Calculated properties

rock-salt KBr [Fm-3m], -1.5% uniaxial strain along [111] by PBEsol -> minimum optical phonon frequency ω_min at the Γ point (imaginary modes negative) 112.2 cm^-1, one-third of the trace of the high-frequency dielectric tensor 2.621, n_avg (long-wavelength limit, mean over directions) 1.619, birefringence Δn (ne − no) -0.002; vs experiment: unstrained KBr (Fm-3m): electronic permittivity 2.3 (square of refractive index), refractive index 1.52 (at 10000 nm)
Cr2Mo2NbTa [#44] by PET-OMat-S (machine-learned potential) -> minimum optical phonon frequency ω_min at the Γ point (imaginary modes negative) 117.1 cm^-1
BaH4Ti [#166] by r2SCAN -> minimum optical phonon frequency ω_min at the Γ point (imaginary modes negative) 91.90 cm^-1
IrLiS2 [#164] by HISS -> minimum optical phonon frequency ω_min at the Γ point (imaginary modes negative) 156.5 cm^-1